DFT results

Within PET-OMAD-S (machine-learned potential), ZrMoN2 [P-6m2] is found to have a Voigt–Reuss–Hill shear modulus of 117.1 GPa, a VRH Young's modulus of 307.9 GPa, an elastic modulus C11 of 417.5 GPa, an elastic modulus C12 of 196.0 GPa, an elastic modulus C13 of 208.8 GPa and an elastic modulus C33 of 429.0 GPa. cubic Ga4AsP3 [P-43m] was studied in GFN1-xTB (tight binding), where its Voigt–Reuss–Hill shear modulus equals 34.69 GPa, its VRH Young's modulus equals 88.69 GPa, its mixing energy relative to GaAs and GaP in the F-43m structure equals -15.82 meV/atom, its Hill-averaged Poisson ratio equals 0.278, its empirical-model Hv equals 5.239 GPa and its polycrystalline P-wave velocity equals 5.275 km/s. Within SevenNet-0 (machine-learned potential), monoclinic MnFeGaAs [P21] is found to have a Voigt–Reuss–Hill shear modulus of 38.58 GPa and a VRH Young's modulus of 102.5 GPa. cubic K2MgZnF6 [Fm-3m] was studied in DFT (PBE), where its Voigt–Reuss–Hill shear modulus equals 36.36 GPa, its VRH Young's modulus equals 92.78 GPa, its maximum phonon frequency at Γ (simulation cell) equals 491.3 cm⁻¹, its mixing energy relative to KMgF3 and KZnF3 in the Pm-3m structure equals 0.883 meV/atom, its Hill-averaged Poisson ratio equals 0.276 and its polycrystalline P-wave velocity equals 5.857 km/s. orthorhombic TaNbAsP [Imm2] was studied in PET-OMat-S (machine-learned potential), where its Voigt–Reuss–Hill shear modulus equals 100.1 GPa and its VRH Young's modulus equals 253.8 GPa. Mn6ZnGaN2 [Fm-3m] was studied in MACE-MPA-0 (machine-learned potential), where its Voigt–Reuss–Hill shear modulus equals 81.14 GPa, its VRH Young's modulus equals 204.2 GPa, its maximum phonon frequency at Γ (simulation cell) equals 582.7 cm⁻¹ and its mixing energy relative to Mn3GaN and Mn3ZnN in the Pm-3m structure equals -8.006 meV/atom. orthorhombic CdInAlO4 [Imma] was studied in MACE-MPA-0 (machine-learned potential), where its Voigt–Reuss–Hill shear modulus equals 56.22 GPa, its VRH Young's modulus equals 148.9 GPa, its Hill-averaged Poisson ratio equals 0.325, its polycrystalline P-wave velocity equals 5.996 km/s, its transverse acoustic velocity vT in polycrystalline form equals 3.055 km/s and its Debye temperature from elastic constants equals 438.8 K. Within MACE-MPA-0 (machine-learned potential), Cu2InGaO4 [P-3m1] is found to have a Voigt–Reuss–Hill shear modulus of 43.81 GPa, a VRH Young's modulus of 118.1 GPa, an elastic modulus C11 of 176.9 GPa, an elastic modulus C12 of 83.61 GPa, an elastic modulus C13 of 87.24 GPa and an elastic modulus C33 of 336.9 GPa. Within PET-OMat-S (machine-learned potential), rhombohedral Cd8TeS3Se4 [R3m] is found to have a Voigt–Reuss–Hill shear modulus of 14.82 GPa, a VRH Young's modulus of 40.09 GPa, an elastic modulus C11 of 69.98 GPa, an elastic modulus C12 of 35.47 GPa, an elastic modulus C13 of 30.94 GPa and an elastic modulus C33 of 73.61 GPa. Within rigid-ion Morse (force field), Mg3ZnSn2Si2O12 [R3] is found to have a Voigt–Reuss–Hill shear modulus of 70.71 GPa, a VRH Young's modulus of 184.7 GPa, an elastic modulus C11 of 325.4 GPa, an elastic modulus C12 of 139.0 GPa, an elastic modulus C13 of 70.75 GPa and an elastic modulus C33 of 246.6 GPa. Within r2SCAN meta-GGA, CuAu-ordered GaAlAs2 [P-4m2] is found to have a Voigt–Reuss–Hill shear modulus of 46.14 GPa, a VRH Young's modulus of 114.7 GPa, a Hill-averaged Poisson ratio of 0.242, a polycrystalline P-wave velocity of 5.502 km/s, a transverse acoustic velocity vT in polycrystalline form of 3.208 km/s and a Debye temperature from elastic constants of 373.4 K. Within PET-OMat-S (machine-learned potential), tetragonal IrPd2NiGe2 [P-4m2] is found to have a Voigt–Reuss–Hill shear modulus of 41.01 GPa, a VRH Young's modulus of 113.4 GPa, an elastic modulus C11 of 196.9 GPa, an elastic modulus C12 of 132.3 GPa, an elastic modulus C13 of 130.7 GPa and an elastic modulus C33 of 295.7 GPa.